1. Al<sub>2</sub>IrCr (Fm-3m), neutral missing aluminum atom, 32-atom simulation cell: HSE average DOS within approximately ±0.4 eV of the Fermi level 0.162 states/eV per atom, spin polarization ratio near the Fermi energy 12.13 %, total spin magnetic moment of the cell 25.76 μ_B, highest spin magnetic moment among all atomic sites 3.431 μ_B
2. SnCuAu<sub>2</sub>Te<sub>4</sub> (I-42m), neutral gold antisite on the tin site, 32-atom simulation cell: r²SCAN average DOS within approximately ±0.4 eV of the Fermi level 0.459 states/eV per atom
3. Sc3CuZn3Si2 (P31m), neutral Sc-on-Zn antisite, 27-atom cell, from the pure elements: r²SCAN energy of formation 0.91 eV
4. MgLa2ZrO6 (P21/c), Hf substituting for Zr, 1 in 4: RS-DDH theoretical max. energy gap near E<sub>F</sub> 6.548 eV, theoretical gap between the highest occupied and lowest unoccupied levels 6.548 eV